DFT results

When the neutral Al vacancy (V_{Al}) in TaPtAl (space group F-43m) (24-atom cell) is calculated with HSE06 (remark: doubtful: the moment doesn't fit the electron count, so bands are partly filled on this k-mesh), the theoretical energy of the lowest unoccupied state relative to the highest occupied state is 0.000 eV, the total spin moment per cell is 1.25 μB and the largest on-site spin moment is 0.217 μB.
We ran HSE06 on a (101)-oriented Y4ScAg5 surface (space group P4/mmm) (10.3 Å film) (remark: doubtful: it includes the strain energy of another functional's geometry) and found that its surface energy per unit area is 1.3 J/m².
We ran r2SCAN on a (0001)-oriented PtCu3 surface (space group P63/mmc) (8.4 Å film) and found that its average DOS within approximately ±0.2 eV of the Fermi level is 0.351 states/eV per atom.
We ran rev-vdW-DF2 on the neutral Nb vacancy (V_{Nb}) in Zr3NbCu2 (space group P4/mmm) (24-atom cell, from the pure elements) (remark: doubtful: it includes the strain energy of another functional's geometry) and found that its E_form is 1.5 eV.
When La substituting for Ca (La_{Ca}) (14-fold site) in Ca3Pd2 (space group R-3) (1 in 18) is calculated with r2SCAN+SOC, the average DOS within approximately ±0.4 eV of the Fermi level is 0.423 states/eV per atom.
When Cs4Na2Li2TeSe3 (space group Fmm2) is calculated with LDA, the formation energy referenced to the P-4m2 phases of Cs2NaLiTe2 and Cs2NaLiSe2 is 9.280 meV atom⁻¹ and the hole effective mass (harmonic mean over directions) is 0.890 m_0.
We ran N12-SX on Ge2Bi3SbTe8 (space group P1) and found that its theoretical max. energy gap near EF is 0.955 eV and its theoretical energy of the lowest unoccupied state relative to the highest occupied state is 0.955 eV.
We ran PBEsol on LaGaSe2 (space group Pm) (remark: doubtful) and found that its static relative permittivity is 25.